The etch step (*Si)2SiF2 + H2O(g) → (*Si)SiF2(OH) + *SiH (H2O breaking the Si-Si back bond; once the site has reacted with 1 HF) on H-terminated Si(111) with one H per top-layer Si atom (lateral cell area of 1.15 nm²) was studied in rev-vdW-DF2//r2SCAN+rVV10 (remark: not checked against measurements), where its E_ads before reaction (negative = bound) equals -0.19 eV and its E(product) − E(separated reactants) equals -0.64 eV. Within rev-vdW-DF2//r2SCAN+rVV10, the reaction NH2(g) + H* → NH3(g) (abstraction by a radical) at a surface C atom at a step's edge on 4H-SiC(0001) with bilayer steps and an adsorbed H layer (2.62 nm² slab cell) (remark: not checked against measurements) is found to have an E_ads before reaction (negative = bound) of -0.21 eV, an E(separated products) − E(separated reactants) of -0.50 eV, an energy of the adsorbed products relative to the separated reactants, before desorption of -0.73 eV and an energy of desorption of the gaseous product of 0.24 eV. Within RPBE//r2SCAN+rVV10, the reaction O-Hf(OMe)3* + H2S → O-Hf(OMe)2(SH)* + MeOH (co-reactant's ligand exchange; following O-H* + Hf(OMe)4 → O-Hf(OMe)3* + MeOH; the grafted Hf is bonded to one O and one OH of the surface) on α-cristobalite SiO₂(101) terminated by 4.9 non-geminal single silanol groups per nm² (1.63 nm² slab cell) (remark: not checked against measurements) is found to have an E_ads before reaction (negative = bound) of 0.16 eV, an E(separated products) − E(separated reactants) of 0.20 eV, an energy of the adsorbed products relative to the separated reactants, before desorption of -0.03 eV and an energy of desorption of the gaseous product of 0.23 eV. The etch step NF3(g) → F (on 1 Ir) + NF2 (on 1 Ir) (NF3 breaking its N-F bond) on (110)-oriented IrO₂ with a clean surface (lateral cell area of 1.20 nm²) was studied in rev-vdW-DF2//r2SCAN+rVV10 (remark: not checked against measurements), where its E_ads before reaction (negative = bound) equals -1.09 eV. Within HSE06-D3(BJ)//r2SCAN+rVV10, the reaction SiH4(g) → SiH3* + H* (dissociative adsorption; SiH3 goes to the As atom and H to the Si atom) at the two atoms of one dimer (bare Si and bare As) on adsorbate-free Si(001)-(2×1) (2.36 nm² slab cell) (remark: not checked against measurements; its electronic state is in doubt) is found to have an E_ads before reaction (negative = bound) of -0.07 eV and an energy of the product relative to the separated reactants of -1.38 eV. The etch step CH3Cl(g) → CH3 (on 1 Al and 1 N) + Cl (on 1 Al) (CH3Cl breaking its C-Cl bond) on (10-10) face of AlN with no preadsorbed species (periodic slab with a lateral area of 0.93 nm²) was studied in HSE06-D3(BJ)//r2SCAN+rVV10 (remark: not checked against measurements), where its adsorption energy E_ads before reaction (negative = exothermic) equals -1.03 eV and its E(product) − E(separated reactants) equals -2.86 eV. Within HSE06-D3(BJ)//r2SCAN+rVV10, the etch step (*N)3Si(NH2) + H2O(g) → (*N)2Si(NH2)(OH) + *NH (H2O breaking the Si-N back bond) on a-Si₃N₄ with 4.3 NH₂/nm² and 4.3 NH/nm² (initial d(Si-N) = 1.73, 1.73, 1.79, 1.79 Å at the reacting Si, 1.79 Å bond broken, cell area 1.16 nm²) (remark: not checked against measurements; one patch of a glass that a learned potential made; one site of one small amorphous model; the surface is metastable, as it has a lower form) is found to have an adsorption energy E_ads before reaction (negative = exothermic) of -0.70 eV and a reaction energy ΔE at the best site identified (product minus isolated reactants) of -1.56 eV. The reaction O-H* + SiMe3(NMe2) → O-SiMe3* + HNMe2 (first ligand exchange) on GaN(0001), with OH on three in four of the top Ga atoms and H2O on the rest (1.05 nm² cell) was studied in rev-vdW-DF2//r2SCAN+rVV10 (remark: not checked against measurements; the polar slab has an unscreened field), where its E_ads before reaction (negative = bound) equals -0.59 eV, its E(separated products) − E(separated reactants) equals -0.44 eV, its energy of the adsorbed products relative to the separated reactants, before desorption equals -0.72 eV and its energy of desorption of the gaseous product equals 0.28 eV. Within ωB97M-V//r2SCAN+rVV10, the reaction Si2H6(g) + H* → SiH3* + SiH4(g) (exchange with a surface group; the molecule's Si atom gives one of its own H atoms to the leaving group, and takes the surface's) at a surface Si atom on H-terminated Si(001)-(2×1) with one subsurface Ge atom directly below the reaction site (2.36 nm² slab cell) (remark: not checked against measurements) is found to have an E_ads before reaction (negative = bound) of -0.49 eV, an E(separated products) − E(separated reactants) of -0.33 eV, an energy of the adsorbed products relative to the separated reactants, before desorption of -0.52 eV and an energy of desorption of the gaseous product of 0.20 eV. Within ωB97M-V//r2SCAN+rVV10, the ligand transfer F* + SnCl4 → Cl* + SnFCl3, which hands Cl to a top Al atom (originally bonded to 5 F) on 5-coordinate surface site on α-AlF₃(01-12) (lateral cell area of 1.92 nm²) (remark: not checked against measurements) is found to have an E_ads before reaction (negative = bound) of -1.37 eV. The reaction PH3(g) → PH2* + H* (dissociative adsorption; PH2 goes to the Ge atom and H to the Sn atom) at the two atoms of one dimer (bare Ge and bare Sn) on adsorbate-free Ge(001)-(2×1) (2.56 nm² slab cell) was studied in rev-vdW-DF2//r2SCAN+rVV10 (remark: not checked against measurements), where its E_ads before reaction (negative = bound) equals -0.86 eV and its energy of the product relative to the separated reactants equals -0.84 eV. The reaction H2(g) + F* → H* + HF(g) (exchange with a surface group; the two bonds swap partners) at a surface Ge atom on F-covered Ge(111) (1.25 nm² slab cell) was studied in HSE06-D3(BJ)//r2SCAN+rVV10 (remark: not checked against measurements), where its E_ads before reaction (negative = bound) equals -0.05 eV and its E(separated products) − E(separated reactants) equals -0.06 eV. The etch step *In + *OH + HCl(g) → *In-Cl + H2O(g) (HCl turning OH into H2O, with its Cl going to In) on amorphous InGaZnO4 with 6.9 OH per nm² (1.16 nm² cell) was studied in ωB97M-V//r2SCAN+rVV10 (remark: not checked against measurements; one patch of a glass that a learned potential made; the surface is metastable, as it has a lower form), where its E_ads before reaction (negative = bound) equals -0.38 eV, its energy of reaction between the separated reactants and the separated products equals -1.07 eV, its ΔE from separated reactants to adsorbed products, prior to desorption equals -1.48 eV and its ΔE_des of the gaseous product equals 0.40 eV.